DFT results

Q: What does PBE+D3(BJ) give for a neutral Va_Al center (site 3 of 4) in ordered AlSe₀.₇₅S₀.₂₅ [P3m1, trigonal] (32-site supercell, all Δμ = 0 relative to the elemental phases)?
A: The formation energy E_f is 2.5 eV.

Q: What does DFT (PBE) give for a neutral Ru_Ni center in RuPd₂NiGe₂ [P4̄m2, tetragonal] (24-site supercell, all Δμ = 0 relative to the elemental phases) (remark: doubtful: it includes the strain energy of another functional's geometry)?
A: The formation energy E_f is 1.5 eV.

Q: What does PBE+D4 give for a neutral Al_Cd center in Al₂Cd [I4/mmm, tetragonal] (Cd-rich limit, 27-atom supercell) (remark: doubtful: it includes the strain energy of another functional's geometry)?
A: The formation energy E_f is -0.2 eV.

Q: What does DFT (LDA) give for a neutral Ti interstitial in Ti5Te4 [I4/m] (27-atom cell, Te-rich) (remark: doubtful: it includes the strain energy of another functional's geometry)?
A: The formation energy E_f is 2.5 eV.

Q: What does PET-MAD-S 1.6 (machine-learned potential) give for a neutral Nb vacancy in Ti2NbN3 [Immm] (30-atom cell, from the pure elements)?
A: The formation energy E_f is 1.1 eV.

Q: What does PET-OMat-S (machine-learned potential) give for a neutral Ge_Al center in LaAl₂Ge₂ [P3̄m1, trigonal] (referenced to the elemental phases, 45 atoms per supercell, biaxial ε∥ = -1.5% in (0001))?
A: The formation energy E_f is 0.7 eV.

Task: estimate the DFT (LDA) result for a neutral Va_Mo center (next to 6 S) in ordered MoS₁.₅Se₀.₅ [P3m1, trigonal] (24-site supercell, all Δμ = 0 relative to the elemental phases) (remark: doubtful: it includes the strain energy of another functional's geometry).
Answer: formation energy E_f 7.1 eV

Q: What does DFT (PBE) give for a neutral Va_O center (site 6 of 6) in MgZn₂O₃ [P3m1, trigonal] (48-site supercell, all Δμ = 0 relative to the elemental phases) (remark: doubtful)?
A: The formation energy E_f is 4.3 eV.

Q: What does r2SCAN+D4 give for a neutral Ca vacancy in CaSb2 [Cmcm] (30-atom cell, Ca-rich) (remark: doubtful: it includes the strain energy of another functional's geometry)?
A: The formation energy E_f is 2.8 eV.

Q: What does PET-OMat-S (machine-learned potential) give for a neutral Va_P center (site 3 of 3) in Zn₃PbSn₂P₆ [P4̄m2, tetragonal] (24-site supercell, all Δμ = 0 relative to the elemental phases)?
A: The formation energy E_f is 0.6 eV.

Task: estimate the DFT (PBEsol) result for a neutral Va_Nb center (next to 1 C and 5 N) in Nb₅CN₄ [I4/m, tetragonal] (30-site supercell, all Δμ = 0 relative to the elemental phases).
Answer: formation energy E_f 1.3 eV

Q: What does SevenNet-0 (machine-learned potential) give for a neutral Va_Zn center (next to 3 Se and 1 Te) in ordered ZnSe₀.₅Te₀.₅ [P3m1, trigonal] (36-site supercell, all Δμ = 0 relative to the elemental phases)?
A: The formation energy E_f is 1.6 eV.